Computed values

| Crystal | System | Method | Remark | Wave number (harmonic) [cm-1] |
|---|---|---|---|---|
| α-cristobalite SiO2(101) with 4.9 single silanols per nm² | band of the Hf-Cl stretch of Cl bonded to Hf (one mode per cell) at the reacting site after the step La-O-H* + HfCl4 → La-O-HfCl3* + HCl (earlier: LaCp3 binds at O-H and loses Cp as CpH, then H2O replaces the grafted group's Cp with OH, releasing CpH (twice)), 1.6 nm² cell | rev-vdW-DF2 | such values missed their lab check in r2SCAN+rVV10; the product may have lower forms; less sure, as it couples to atoms that were held | 351 |